DFT-r2SCAN run on B replacing Si at the N-terminated TiN(111)/C54 TiSi2(001) coincidence interface, substitution for Si, distance to interface plane 2.1 Å, 1 solute/1.38 nm², 7:19 surface cells, twisted by 4.2°, TiN strained by -3.1% and -3.6% in plane, shortest axis a and longest c (remark: not checked against measurements; an idealized interface, with no sites tried inside the TiN) finished: segregation energy relative to a substitutional site in bulk TiSi2 (negative = favorable segregation) = -1.80 eV
LAK on r2SCAN geometries run on a-In-Ga-O (cation ratio In:Ga = 1:1), O atom (of a hydroxyl; neighbours Ga at 1.92 Å (which has 4 O), Ga at 1.98 Å (4 O); H at 0.977 Å; 0.98 Å from the defect) at interstitial H (charge +1; as a hydroxyl; nearest metals Ga at 2.4 Å, Ga at 2.5 Å, Ga at 2.5 Å, Ga at 2.6 Å and In at 3.2 Å) (remark: such values missed their lab check; a learned potential made the glass) finished: C_Q(¹⁷O) = 6.00 MHz, ηQ = 0.84
HISS + transition-state theory with a kT/h prefactor run on an O vacancy near the interface of amorphous La2O3 on amorphous HfO2, 0.5 Å into the amorphous La2O3 from interface 1, total charge +2, reaction: among the atoms of H in the O vacancy + H on a nearby anion, a step that breaks La-O, La-O, La-O, La-O, La-H, Hf-O, Hf-H and O-H and forms La-H, La-O, La-O, La-O, La-H, La-H, O-H, Hf-O and Hf-H (remark: one path at one site in one model; a more direct path may be much lower; may include a change elsewhere in the stack; not checked against measurements) finished: log10 kr (s⁻¹, ZPE-corrected, T = 125 °C) = -0.5, log10 kr (s⁻¹, ZPE-corrected, T = 400 °C) = 5.2
DFT-r2SCAN run on Si2Ti (#70), freestanding (010) thin film (t = 0.62 nm), a < b < c, 9 atomic layers thick, both surfaces Si-terminated and cut 0.72 Å above the next Ti layer, ordered H adlayer of 4.9 atoms/nm² on the top surface, transport along [100] at 300 K (remark: not checked against measurements) finished: ballistic conductance divided by width (Gb/W) = 2.52 G₀/nm, specific ballistic conductance Gb/A = 0.316 ×10¹⁵ S/m², per-area ballistic conductance ratio (G/A)/(G/A)_bulk = 0.473, conductivity relative to bulk at the same constant relaxation time = 0.262, ballistic conductance normalised by that of the bare film for the same transport direction = 0.627
r2SCAN on HSE06 geometries run on α-quartz SiO2 (P3221), S on O's site next to interstitial H, charge 0, spin 1/2, about C1 symmetry, nucleus: O with 2 Si at 1.61 Å, 2.45 Å from the atom with the most spin (remark: this charge is never the stable one; in a test radical the isotropic part was over 25% off the all-electron value) finished: isotropic hyperfine parameter a for ¹⁷O = -5.98 MHz, anisotropic ¹⁷O hyperfine coupling constant b (A∥ = a + 2b) = -2.49 MHz
ωB97M-V/SMD//B3LYP-D4 run on SiF3-SiH2F + HO2⁻ reaction in water (Si–Si bond oxidation, silicon cluster model), explicit solvation by 3 extra waters, 1 molar etchant, oxidation in more than one elementary step (remark: this method missed its lab check; the change with temperature is unreliable) finished: overall free-energy barrier ΔG‡ (80 °C, largest climb from the reactants or any earlier minimum) = 48.1 kJ/mol, decadic logarithm of the Eyring–Polanyi rate per bond in s⁻¹ at 80 °C with etchant at 1 mol dm⁻³ = 5.8
DFT-r2SCAN run on a-Ga-Zn-O (cation ratio Ga:Zn = 1:2), Zn atom (with a share of the trapped electrons; neighbours O at 1.97, 2.06 and 2.23 Å; nearest metal Ga at 2.57 Å; 3.48 Å from the defect) at an O vacancy holding one H (charge -1; as H on metal; the missing O was bonded to 1 Ga and 3 Zn; nearest metals Zn at 1.8 Å, Zn at 1.9 Å, Ga at 2.3 Å, Zn at 2.4 Å and Zn at 3.3 Å) (remark: such values missed their lab check; a learned potential made the glass; metals trap two of the electrons, and in HSE06 such forms are almost never as stable as charge +1; includes a lasting rearrangement of the glass; the sign means little, as η is near 1) finished: electric quadrupole interaction constant C_Q(⁶⁷Zn) = 21.1 MHz, ηQ = 0.95
r2SCAN+rVV10 run on amorphous WO3, reaction W-O + NH3 → W-NH2 + H-O of one molecule with one W-O bond, at the bond with the lowest transition state found (remark: barely checked against measurements; a learned potential made the glass; its cells are open ones, with large voids; probably about 0.2 eV too low, to judge by coupled cluster on molecules; the search is unsure in glasses with a metal) finished: activation energy relative to the molecule's lowest-energy state next to the bond = 1.15 eV
r2SCAN on r2SCAN+rVV10 geometries run on hydroxylated bixbyite In2O3(111), with 3.4 bridging OH per nm², O atom (bonded to C, and to In of the surface) of intact adsorbed HCOOH, coverage 0.56 per nm² (remark: at best metastable, as a reacted form is lower) finished: ground-state Bader charge of O = -1.25 e, final-state Bader charge of O, including the core-hole charge = -0.73 e, extra electrons in the adsorbate's Bader volumes with the core hole relative to the ground state (overestimate of charge transfer) = 0.38
r2SCAN+rVV10 run on bare Pd(111), reaction H2O → OH* + H* (dissociative adsorption), 1.05 nm² cell (remark: r2SCAN+rVV10's magnetism here may be an artefact) finished: TS bond length of the H–O bond that is cleaved = 1.63 angstrom, lower bound on the TS imaginary frequency = 707 cm⁻¹
r2SCAN+rVV10 run on single Bi_ad on clean Al2O3(0001) (α phase) (remark: this method missed its lab check on metal adatoms) finished: adatom adsorption energy, E_ads = E(slab+atom) − E(slab) − E(atom) = -0.890 eV
PBEsol + non-self-consistent spin-orbit coupling on rescaled r2SCAN geometries run on RhSi (#62), freestanding (010) thin film (t = 0.93 nm), 6-atomic-layer-thick film finished: electronic density of states at the Fermi energy, N(EF) = 0.365 states/(eV atom)
r2SCAN ΔSCF on r2SCAN+rVV10 geometries run on Ge(100)-(2×1), with one OH and one H on each dimer, and every OH on the same side of the row, Hf atom (in C8H25HfN4; bonded to 4 N, and to 2 O of the surface) of reacted Hf(NMe2)4 (turned into C8H26HfN4O (with H2O from the slab, on Ge and O)), coverage 0.78 per nm² (remark: its lab check passed, but had no case like this; its calibration, in a metal, may not carry over; other products may be lower; less sure for a transition metal in a compound) finished: Hf 4f7/2 core-level binding energy (CLBE, from the surface's pre-adsorption vacuum level, aligned to one measured peak) = 19.97 eV
r2SCAN on r2SCAN+rVV10 geometries run on (OH + H)/Si0.5Ge0.5(100) (Si–OH and Ge–H on each dimer, alternate sides of the row), C atom (bonded to 3 H and N; one of 8 alike) of intact adsorbed Hf(NMe2)4, at a coverage of 0.82/nm² (remark: one random arrangement of the alloy; at best metastable, as a reacted form is lower) finished: ground-state Bader charge of C = 0.37 e, final-state Bader charge of C, including the core-hole charge = -0.76 e, extra electrons in the adsorbate's Bader volumes with the core hole relative to the ground state (overestimate of charge transfer) = 0.12, range of initial-state C 1s core-level shifts among like atoms (max − min) = 0.76 eV
rev-vdW-DF2 run on the reaction CH3C(CH)OH* → CH3C(CH)O* + H* on Co/Si-terminated CoSi2(110) (remark: not checked against measurements) finished: energy of reaction with all species adsorbed separately = -0.67 eV
HSE06 on r2SCAN geometries run on a-Ga-Zn-O (cation ratio Ga:Zn = 2:1), Ga atom (bonded to 4 O; 2.03 Å from the defect) at an O vacancy (charge +2; the missing O was bonded to 2 Ga and 1 Zn; nearest metals Ga at 1.9 Å, Ga at 2.0 Å, Zn at 2.0 Å, Zn at 3.2 Å and Ga at 3.3 Å) (remark: such values missed their lab check; a learned potential made the glass; includes a lasting rearrangement of the glass) finished: nuclear quadrupole coupling constant C_Q of ⁷¹Ga = -18.3 MHz
DFT-r2SCAN run on NV (#187), potassium diffusion via vacancies, substitutional on the V site, paired with a V vacancy, chemical potentials limited by the elemental phases or spontaneous vacancy formation, competing compounds neglected (remark: this method missed its lab check; a structure wasn't relaxed in its final electronic state; diffusion in real samples may be far faster) finished: V-rich activation energy for diffusion via equilibrium vacancies = 6.30 eV, N-rich activation energy for diffusion via equilibrium vacancies = 3.59 eV
HSE06-D3(BJ)//r2SCAN+rVV10 run on hydroxylated anatase TiO2(001), with 4.7 terminal OH per nm², reaction O-H* + O-TiI3* → (O)2TiI2* + HI (later ligand exchange; following O-H* + TiI4 → O-TiI3* + HI; the grafted Ti is bonded to one O and one OH of the surface), 1.28 nm² cell (remark: r2SCAN+rVV10 missed its lab check on barriers) finished: E_act = 0.40 eV, energy barrier of the reverse surface reaction, from adsorbed products = 0.34 eV, overall reaction barrier, maximum energy rise from any state to a subsequent state, including product desorption = 0.49 eV
HSE06 on r2SCAN geometries run on amorphous In-Ga-Zn-O (In:Ga:Zn = 3:1:2), O atom (bonded to 4 In; 2.36 Å from the defect) at interstitial H (charge +1; as a hydroxyl; nearest metals Ga at 2.3 Å, In at 2.7 Å, In at 2.7 Å, In at 2.9 Å and In at 2.9 Å) (remark: such values missed their lab check; a learned potential made the glass; includes a lasting rearrangement of the glass) finished: C_Q(¹⁷O) = -2.99 MHz
DFT-r2SCAN run on interstitial H near the Al2O3/In-terminated InAs(001) interface, 1.0 Å into the InAs from interface 2, the lower cation-terminated (001) face of InAs against Al2O3, bonded to 1 O at charge +1, bonded to 1 In at charge -1 (remark: one site in one model; one charge is only metastable; not converged with the cell's size; its depth differs with its charge; the same calculation in HSE06 missed its lab check) finished: (+1/-1) charge transition level above the VBM of InAs = 1.13 eV
DFT-r2SCAN run on perfect crystal of fluorite NiSi2, mode I loading normal to (113) at 0 K, fixed cross-section, no shear, slip suppressed by the minimum cell size, tension positive finished: normal stress under 18% tensile strain = 24.1 GPa, normal stress under 21% tensile strain = 25.2 GPa, normal stress under 24% tensile strain = 25.4 GPa, normal stress under 24.75% tensile strain = 25.3 GPa, normal stress under 25.5% tensile strain = 25.1 GPa, normal stress under 27% tensile strain = 24.7 GPa
DFT-r2SCAN run on P at the fcc Cu Σ13(320)[001] STGB, dopant on Cu site, 4.34 dopant atoms/nm² (remark: the solute changed the boundary's structure) finished: nearest-neighbor P-Cu distance (shortest) = 2.24 angstrom, Bader charge of the P solute = -0.62 e, normal expansion relative to the clean grain boundary = -0.10 angstrom
r2SCAN on HSE06 geometries run on cassiterite (O2Sn), fluorine–indium defect pair (FO–InSn), charge +1, spin 1/2, about Cs symmetry, nucleus: F with 2 Sn at 2.16 to 2.17 Å and 1 In at 2.32 Å, part of the defect, 3.33 Å from the atom with the most spin finished: ∫(ρ↑ − ρ↓) dV over the atom's Voronoi cell = -0.001 electrons
r2SCAN + transition-state theory run on amorphous indium tungsten zinc oxide (In:W:Zn = 3:1:2 in atomic ratio) with interstitial hydrogen (remark: a learned potential made the glass; the activation energy is too high, to judge by measurements on In-Ga-Zn oxides) finished: sample-to-sample spread (σ) of the diffusion activation energy Ea, q = +1, over 100–400 °C = 0.18 eV
DFT-r2SCAN run on amorphous In-Ga-Zn oxide (In:Ga:Zn = 1:1:4), Zn atom (bonded to 4 O; 3.57 Å from the defect) at an O vacancy holding one H (charge +1; as H on metal; the missing O was bonded to 1 In and 2 Zn; nearest metals Zn at 1.7 Å, Zn at 1.7 Å, Zn at 2.8 Å, In at 3.0 Å and In at 3.3 Å) (remark: such values missed their lab check; a learned potential made the glass; includes a lasting rearrangement of the glass) finished: electric quadrupole interaction constant C_Q(⁶⁷Zn) = 26.0 MHz, ηQ = 0.15
HISS run on N_O near the a-HfO2/a-SiO2 interface, 0.7 Å from interface 1 in a-HfO2, coordinated by 1 Hf and 1 Si (remark: one site in one model; the same calculation in HSE06 missed its lab check) finished: effective correlation energy U_eff at charge state 0 = 0.17 eV
LAK on r2SCAN geometries run on P-4m2 phase of GaAlAs2 with magnesium substituted for 3.12% of its gallium atoms (3.4×10²⁰ dopants per cm³), neutral dopants arranged periodically in an ordered alloy, fixed undoped r2SCAN cell, without spin-orbit interaction (remark: not checked against measurements) finished: doped-to-undoped band velocity ratio at the Fermi surface, corrected for supercell band folding = 0.94, spectral weight retained by the unfolded band at EF = 92 %, proportion of the band's wavefunction weight on Mg sites at E = EF = 0.6 %, band weight on replaced host atom (undoped, at FS) = 0.5 %
r2SCAN+rVV10 run on adsorbate-free Mo(110), surface Mo atom (bonded to 10 Mo, and to 2 C of the adsorbate; 0.1 Å above the adsorbate-free surface's top heavy atom) beside intact adsorbed dicobalt hexacarbonyl tert-butylacetylene, at a coverage of 0.65/nm² (remark: partly dissociated, with a bond stretched by over 18%) finished: lower end of the Mo–Mo bond-length range = 2.64 angstrom, Mo-Mo bond length (max) = 3.23 angstrom, shortest Mo–C_ads bond distance = 2.13 angstrom, d_max(Mo–C) to the adsorbate = 2.25 angstrom
DFT-HSE06 run on zinc-blende SeZn (#216), vacancy on the selenium sublattice (VSe), spin-polarized, total moment 0 μB at charge state +2 and 1 μB at charge state +1 (remark: one charge is never the lowest (negative U); one vibration describes it poorly; from an extrapolated curve; such barriers missed their lab check, and real ones can be far lower) finished: height of the crossing point above the initial-state minimum in the configuration coordinate diagram, electron capture at q = +2 = 0.02 eV, Marcus activation energy for electron capture by the defect in charge state +2 = 0.04 eV, activation barrier for capture of a hole at charge +1, Marcus model = 0.27 eV
optB88-vdW//rev-vdW-DF2 run on dissociation of adsorbed AlH2Br into AlHBr* and H* on Al-terminated ZrAl3(110) (D0₂₃ structure) (remark: the same calculation in rev-vdW-DF2 missed its lab check) finished: Ea from the adsorbed reactant = 0.37 eV, apparent activation barrier, referenced to the gas-phase reactant = -1.78 eV
PBEsol ΔSCF on r2SCAN+rVV10 geometries run on adsorbate-free Ir(111), surface Ir atom (bonded to 9 Ir, and to Ni of the adsorbate; level with the adsorbate-free surface's top heavy atom) beside the adsorbed product of the step Ni(CO)4 → Ni(CO)3* + CO*, at a coverage of 0.98/nm² (remark: its lab check passed, but had no case like this; the product may have lower forms) finished: Ir 4f7/2 binding energy (referenced to the Fermi level, calibrated to one measured line) = 60.39 eV, Ir 4f7/2 binding energy shift relative to the substrate peak = -0.42 eV
B2GP-PLYP-D3(BJ)//ωB97X-D3(BJ) run on the gas-phase dissociation SbMe2(OSiMe3) → SbMe2 + OSiMe3 (remark: not checked against measurements) finished: ΔE_diss(0 K) = 3.81 eV